Computed values

Crystal, System, Functional, Remark, Result
amorphous indium zinc oxide with an atomic In:Zn ratio of 1:1, "In atom (neighbours O at 2.05, 2.07, 2.09 and 2.13 Å; nearest metal In at 3.11 Å; 2.18 Å from the defect) at an O vacancy (charge +1; the missing O was bonded to 3 In; nearest metals In at 2.2 Å, In at 2.2 Å, In at 2.4 Å, Zn at 3.2 Å and Zn at 3.4 Å)", LAK on r2SCAN geometries, a learned potential made the glass; it may ionize in a larger cell; this form is never the stable one in HSE06, net s spin on the atom (in its PAW sphere) 0.040 electrons; net p spin on the atom (in its PAW sphere) 0.033 electrons; net d spin on the atom (in its PAW sphere) 0.011 electrons
gaseous SiBrI2, name: bromodiiodosilyl radical, ωB97M-V//ωB97X-D3(BJ), -, I 5p share of the extra electron's orbital in the relaxed anion 37 %; Si 3p share of the extra electron's orbital in the relaxed anion 26 %; Si 3s share of the extra electron's orbital in the relaxed anion 24 %; Br 4p share of the extra electron's orbital in the relaxed anion 12 %; root-mean-square radius of the extra electron's orbital in the relaxed anion 2.4 Å